First-principles data

Formula  Space group  Case  Functional  Result
Ti2Ni2GeSi3  Pm  lattice fixed to that of Hf2Ni2GeSi3  PBEsol  mean distance to the nearest neighbour 2.456 Å; mean distance from the Ti site to its 12 nearest neighbours 2.852 Å
AlGaMgO4  R3m  ε_biax = +2.4% in the (11-20) plane, all other strains zero  PBEsol  mean distance to the nearest neighbour 1.956 Å; shortest distance from O to its first shell of neighbours 1.838 Å; longest distance from O to its first shell of neighbours 2.116 Å
In5GaSe6  -  two-dimensional structure, in-plane strain: -0.75%, biaxial  r2SCAN  mean distance to the nearest neighbour 2.594 Å; height between the outermost atoms 5.448 Å; shortest distance from Se to its first shell of neighbours 2.458 Å; longest distance from Se to its first shell of neighbours 2.662 Å
Ge2BiSbTe5  Cm  +3% biaxial strain in the (010) plane, other dimensions held  PBE  mean distance to the nearest neighbour 2.841 Å; shortest distance from Te to its first shell of neighbours 2.716 Å; longest distance from Te to its first shell of neighbours 3.695 Å
LiTaF3  P6_3/mmc  uniaxial strain ∥ [1-100]: -2.4%, transverse dimensions constant  PBEsol  mean distance to the nearest neighbour 1.850 Å; shortest distance from Li to its first shell of neighbours 1.781 Å; longest distance from Li to its first shell of neighbours 1.784 Å
Mg2AuIn  Pmm2  ε_biax = +2% in the (010) plane, all other strains zero  PBE  mean distance to the nearest neighbour 2.935 Å; shortest distance from In to its first shell of neighbours 3.020 Å; longest distance from In to its first shell of neighbours 3.530 Å
WS2 (tungsten disulfide)  -  two-dimensional structure, in-plane strain: +0.5%, biaxial  PBE  mean distance to the nearest neighbour 2.423 Å; height between the outermost atoms 3.132 Å; shortest distance from S to its first shell of neighbours 2.423 Å; longest distance from S to its first shell of neighbours 2.423 Å
Hg3S2Se  P-3m1  lattice fixed to that of Pb3S2Se  PBE  mean distance to the nearest neighbour 3.020 Å; mean distance from the Hg site to its 6 nearest neighbours 3.039 Å